Within r2SCAN, a monoclinic Zn<sub>2</sub>Ge<sub>3</sub>O<sub>8</sub>(111) slab (space group #12) (outermost layer O, subsurface GeO, from the bulk band edges) is found to have an electron affinity χ of 4.5 eV. a tetragonal Zn<sub>2</sub>SnSe<sub>4</sub>(101) slab (space group #121) (outermost layer Se, subsurface Zn) was studied in r2SCAN+rVV10, where its perpendicular relaxation of the outermost selenium atoms away from the slab's central plane equals 0.09 Å. Within r2SCAN with HSE06 band edges, a H interstitial in monoclinic Ba<sub>2</sub>SrWO<sub>6</sub> (space group #12) (growth conditions most conducive to defect formation) is found to have a defect formation enthalpy with the Fermi energy at midgap of 0.15 eV. Within HSE06, a tetragonal MnTi<sub>2</sub>O<sub>4</sub>(110) slab (space group #88) (outermost layer Mn, subsurface O, from the bulk band edges) is found to have an electron affinity χ of 3.0 eV.